Calculations on a two-dimensional (2D) nanosheet of As3BiSe2Te4 (in the unit cell of BiSb3Se2Te4) with PBE (remark: doubtful) yield an ionization energy of 5.30 eV.
Calculations on a sheet of ZrSnS4 with BLYP yield an ionization energy of 6.37 eV.
Calculations on a sheet of GeSb2Se2Te2 (+1% uniaxial strain in its plane, at right angles to a shortest lattice vector) with r²SCAN (remark: doubtful) yield an ionization energy of 4.53 eV.
Calculations on a sheet of CaPb3I8 (+1.5% biaxial strain in its plane) with PBE yield an ionization energy of 6.53 eV.